r²SCAN+rVV10 on rev-vdW-DF2 geometries run on bare Ag(111), ordered monolayer of the alkyne C10H18 (R-C≡CH → RCC* + ½ H2, R = octyl), 3.97 molecules per nm², 2 per cell (remark: not checked against measurements) finished: per-molecule reaction energy ΔEr (from the uncoated surface and gaseous reactant, ΔEr < 0 favorable) = -0.82 eV, bare-substrate work function = 4.55 eV
rev-vdW-DF2 run on clean rutile TiO₂ (110) surface, ordered monolayer of the carboxylic acid C5H10O2 (R-COOH → RCOO* + H*, R = butyl, H* on a surface anion), 2.61 molecules per nm², 1 per cell (remark: not checked against measurements; sensitive to the slab's thickness) finished: per-molecule reaction energy ΔEr (from the uncoated surface and gaseous reactant, ΔEr < 0 favorable) = -2.08 eV, reaction energy per unit area relative to the uncoated surface and gas-phase molecules (negative = favorable) = -5.4 eV/nm²